We ran RPBE on a Si dangling bond (backed by two O and one Si) near the interface of SiO2 on Si(001) (model 2) (0.9 Å into the amorphous SiO2 from interface 1, total charge 0, reaction: Si• + HCl → Si-Cl + H) (remark: one path at one site in one model; not checked against measurements) and found that its initial-state energy, E_IS, with the lone neutral dangling bond and HCl in the gas phase as the energy zero is 0.41 eV, its relative energy of the final state (zero: separated neutral dangling bond and HCl gas molecule) is 0.78 eV and its asymptotic reaction energy (separated reactants to separated products) is 0.68 eV.
When a Si dangling bond (backed by three Si, a centre of the Pb family) near the interface of SiO2 on Si0.75Ge0.25(110) strained to Si (0.9 Å into the Si0.75Ge0.25 from interface 1, total charge 0, reaction: Si• + HCl → Si-Cl + H) is calculated with HSE06 (remark: one path at one site in one model; the released atom ends up bonded, not free; not checked against measurements), the initial-state energy, E_IS, with the lone neutral dangling bond and HCl in the gas phase as the energy zero is 1.11 eV, the transition-state energy relative to the isolated neutral dangling bond and gas-phase HCl is 1.38 eV and the asymptotic reaction energy (separated reactants to separated products) is 0.83 eV.